Simulation summary

When Y$_{3}$Ga$_{2}$ScN$_{6}$ in C2/m is calculated with SevenNet-0 (machine-learned potential) (remark: without LO-TO splitting), the ω$_{max}$(Γ) is 585 1/cm.